W (Pm-3n, no. 223), La on a lattice site, most stable of the symmetry-inequivalent sites | optB86b-vdW on r²SCAN geometries (remark: not checked against measurements) | heat of solution of La from bulk lanthanum: 4.39 eV
NbAl3 (I4/mmm, no. 139), Al-site Cu, most stable of the symmetry-inequivalent sites | PBEsol on r²SCAN geometries (remark: not checked against measurements) | heat of solution of copper (references: bulk Cu and bulk Al): 0.56 eV
CoSi2 (Fm-3m, no. 225), Co-site Be, rich limits from the elemental reference phases or the onset of spontaneous vacancy formation, neglecting secondary compound phases | optB86b-vdW on r²SCAN geometries (remark: not checked against measurements) | defect formation energy of dissolved Be, Co-rich chemical potentials, bulk Be reference: 1.41 eV | defect formation energy of dissolved Be, Si-rich chemical potentials, bulk Be reference: 0.07 eV
an extra Co atom in amorphous SiO2 of ordinary density, built by bond switching, charge +1, Fermi level at mid-gap, mean over cells' lowest sites | HSE06 on r²SCAN geometries (remark: not checked against measurements; the glass is a bond-switching model) | solution energy relative to an isolated Co atom: -1.86 eV
OH-containing amorphous SiO2 (OH/Si molar ratio 1/6, cell composition Si36O75H6), one Cl2 molecule, at the minimum-energy site of one simulation cell, centre 3.11 Å from the closest atom of the guest-free glass, closest contact Cl···O = 2.66 Å | r²SCAN+rVV10 (remark: not checked against measurements; the glass is a bond-switching model) | solution energy (relative to the free gas, negative if bound): -0.57 eV | ZPE correction to E_sol: 0.03 eV
HfC (Fm-3m, no. 225), Hf-site Sb | RPBE on r²SCAN geometries (remark: not checked against measurements) | heat of solution of antimony (references: bulk Sb and bulk Hf): 6.64 eV
TiAl (P4/mmm), Br trapped at a vacancy of Ti, Br next to 4 Ti and 8 Al, including the vacancy's formation, Br taken from Br2 gas, removed Ti referred to the pure element | r²SCAN (remark: not checked against measurements; run without spin, though r2SCAN would give the crystal moments) | solution energy E_sol excluding zero-point energy: 2.32 eV | ZPE-corrected solution energy: 2.33 eV
MoP (P-6m2), interstitial B, most stable site, B next to 3 P and 6 Mo, B taken from B2H6 with release of H2 | r²SCAN+rVV10 on rescaled r²SCAN geometries (remark: not checked against measurements) | solution energy E_sol excluding zero-point energy: 2.48 eV | solution energy with zero-point vibrational energy (ZPVE) evaluated at the r2SCAN level: 2.13 eV
PtAl2 (Fm-3m, no. 225), B bound to the Al vacancy, B adjacent to 3 Pt and 3 Al, including the cost of creating the vacancy, alpha-rhombohedral boron as B source, elemental reservoir for the removed Al | r²SCAN+rVV10 on rescaled r²SCAN geometries (remark: not checked against measurements) | solution energy E_sol excluding zero-point energy: 2.81 eV
La2Si2O7 glass, one N2 molecule, at the minimum-energy site of one simulation cell, centre 2.74 Å from the closest atom of the guest-free glass, closest contact N···O = 2.70 Å | r²SCAN+rVV10 (remark: not checked against measurements; a learned potential made the glass) | solution energy (relative to the free gas, negative if bound): -0.24 eV | ZPE correction to E_sol: 0.05 eV
TiSi2 (Cmcm), Zn on Ti's site | RPBE on r²SCAN geometries (remark: not checked against measurements) | heat of solution of zinc (references: bulk Zn and bulk Ti): 3.91 eV
Co interstitial in a-Si4O5N2, in charge state +3, E_F = (E_VBM + E_CBM)/2, averaged over the most favourable site per cell | HSE06 on r²SCAN geometries (remark: not checked against measurements; a learned potential made the glass; charge or spin leaves the guest in some cells; an electronic state is unsure) | solution energy relative to an isolated Co atom: 2.86 eV
Ti5Si3 (P63/mcm), Rh on Ti's site, the lowest of the inequivalent sites, rich limits set by the pure elements or spontaneous vacancies, ignoring other compounds | optB86b-vdW on r²SCAN geometries (remark: not checked against measurements) | defect formation energy of dissolved Rh, Ti-rich chemical potentials, bulk Rh reference: 0.06 eV | defect formation energy of dissolved Rh, Si-rich chemical potentials, bulk Rh reference: -1.18 eV
Mo3Al (Pm-3n, no. 223), Al-site Cd, rich limits from the elemental reference phases or the onset of spontaneous vacancy formation, neglecting secondary compound phases | RPBE on r²SCAN geometries (remark: not checked against measurements) | defect formation energy of dissolved Cd, Mo-rich chemical potentials, bulk Cd reference: 1.47 eV | defect formation energy of dissolved Cd, Al-rich chemical potentials, bulk Cd reference: 2.40 eV
ZrC (Fm-3m, no. 225), Cd in an interstitial position | RPBE on r²SCAN geometries (remark: not checked against measurements; it pushes an atom of C off its site) | heat of solution of Cd from bulk cadmium: 7.74 eV
IrAl (Pm-3m, no. 221), Al-site Re | r²SCAN (remark: not checked against measurements; the ideal crystal is unstable in this method) | heat of solution of rhenium (references: bulk Re and bulk Al): 4.60 eV
single La impurity atom in a borosilicate glass of composition four B to 15 Si, in charge state +1, E_F = (E_VBM + E_CBM)/2, averaged over the most favourable site per cell | HSE06 on r²SCAN geometries (remark: not checked against measurements; the glass is a bond-switching model) | solution energy relative to an isolated La atom: -5.31 eV
Ru2Al3 (I4/mmm, no. 139), Ru-site Ge | optB86b-vdW on r²SCAN geometries (remark: not checked against measurements) | heat of solution of germanium (references: bulk Ge and bulk Ru): 2.24 eV
RhSi (Pnma, no. 62), Si-site Co, rich limits from the elemental reference phases or the onset of spontaneous vacancy formation, neglecting secondary compound phases | r²SCAN (remark: not checked against measurements) | defect formation energy of dissolved Co, Rh-rich chemical potentials, bulk Co reference: 1.06 eV | defect formation energy of dissolved Co, Si-rich chemical potentials, bulk Co reference: 2.75 eV
Ta5N6 (P63/mcm), Co on Ta's site, the lowest of the inequivalent sites | PBEsol on r²SCAN geometries (remark: not checked against measurements) | heat of solution of cobalt (references: bulk Co and bulk Ta): 2.07 eV
additional Ge atom in carbon-doped oxide (SiCOH) with one methyl per Si atom, in charge state +1, E_F = (E_VBM + E_CBM)/2, averaged over the most favourable site per cell | DD-PBE0 on r²SCAN geometries (remark: not checked against measurements; the glass is a bond-switching model) | solution energy relative to an isolated Ge atom: -0.55 eV
an extra Sn atom in amorphous SiO2 with one OH group to six Si, charge +2, Fermi level at mid-gap, mean over cells' lowest sites | HSE06 on r²SCAN geometries (remark: not checked against measurements; the glass is a bond-switching model) | solution energy relative to an isolated Sn atom: -1.43 eV
ZrSi2 (Cmcm), Cl trapped at a vacancy of Zr, Cl next to 3 Zr and 7 Si, host Si displaced off the lattice sites, including the vacancy's formation, Cl taken from HCl with release of H2, removed Zr referred to the pure element | PBEsol on rescaled r²SCAN geometries (remark: not checked against measurements) | solution energy E_sol excluding zero-point energy: 6.19 eV | solution energy with zero-point vibrational energy (ZPVE) evaluated at the r2SCAN level: 6.18 eV
Zn interstitial in a-GeO2, in charge state +2, E_F = (E_VBM + E_CBM)/2, averaged over the most favourable site per cell | r²SCAN+rVV10 on r²SCAN geometries (remark: not checked against measurements; a learned potential made the glass) | incorporation energy with respect to bulk Zn: -0.87 eV | solution energy relative to an isolated Zn atom: -2.56 eV
MoN (Pnma, no. 62), Mo-site Ca, rich limits from the elemental reference phases or the onset of spontaneous vacancy formation, neglecting secondary compound phases | PBEsol on r²SCAN geometries (remark: not checked against measurements; the perfect host can distort, which makes this less sure) | defect formation energy of dissolved Ca, Mo-rich chemical potentials, bulk Ca reference: -0.06 eV | defect formation energy of dissolved Ca, N-rich chemical potentials, bulk Ca reference: -1.13 eV
Nb interstitial in a-Si3N4, in charge state +3, E_F = (E_VBM + E_CBM)/2, averaged over the most favourable site per cell | r²SCAN (remark: not checked against measurements; a learned potential made the glass; the guest binds to a flaw of the glass in some cells) | incorporation energy with respect to bulk Nb: 3.17 eV | solution energy relative to an isolated Nb atom: -3.25 eV
Ni2Al3 (P-3m1, no. 164), Al-site Nb, lowest-energy inequivalent site, rich limits bounded by the elemental phases or spontaneous vacancy formation, competing compounds not considered | RPBE on r²SCAN geometries (remark: not checked against measurements) | defect formation energy of dissolved Nb, Ni-rich chemical potentials, bulk Nb reference: 0.58 eV | defect formation energy of dissolved Nb, Al-rich chemical potentials, bulk Nb reference: 1.57 eV
Cu (Fm-3m), interstitial Br, most stable site, Br next to 6 Cu, host Cu displaced off the lattice sites, Br taken from HBr with release of H2 | r²SCAN (remark: not checked against measurements; the small cell strains the interstitial, raising its energy) | solution energy E_sol excluding zero-point energy: 6.02 eV | ZPE-corrected solution energy: 6.03 eV
low-density SiO2 glass, one NO molecule, at the minimum-energy site of one simulation cell, centre 3.28 Å from the closest atom of the guest-free glass, closest contact N···O = 3.12 Å | r²SCAN+rVV10 (remark: not checked against measurements; the glass is a bond-switching model; the search can miss sites where the gas takes an electron or reacts) | solution energy (relative to the free gas, negative if bound): -0.28 eV | ZPE correction to E_sol: 0.02 eV
Ti2AlN (P63/mmc, no. 194), F bound to the Al vacancy, Al vacancy creation plus F insertion beside 3 Ti, chemical potentials set by F2 gas and pure aluminum | r²SCAN+rVV10 on rescaled r²SCAN geometries (remark: not checked against measurements) | solution energy E_sol excluding zero-point energy: -1.42 eV | solution energy with zero-point vibrational energy (ZPVE) evaluated at the r2SCAN level: -1.38 eV
Y interstitial in a-Ru50Zr50, relaxed from the largest voids, site-averaged | RPBE on r²SCAN geometries (remark: not checked against measurements; a learned potential made the glass) | incorporation energy with respect to bulk Y: 0.68 eV | E_sol at the saddle point of the easiest hop, referenced to bulk Y: 2.16 eV
IrO2 (P42/mnm, no. 136), Ir-site Y, rich limits from the elemental reference phases or the onset of spontaneous vacancy formation, neglecting secondary compound phases | r²SCAN (remark: not checked against measurements) | defect formation energy of dissolved Y, Ir-rich chemical potentials, bulk Y reference: -5.71 eV | defect formation energy of dissolved Y, O-rich chemical potentials, bulk Y reference: -8.57 eV